First-principles data

DFT-LDA gives ScInAlN3 (space group Cm) (Cm site ordering, fraction of unlike pairs = 29%) an electron band mass of 0.27 m_0.
TASK predicts that ordered MoSe0.5Te1.5 (space group P-3m1) (P-3m1 site ordering, fraction of unlike pairs = 20%) has an electron band mass of 0.85 m_0.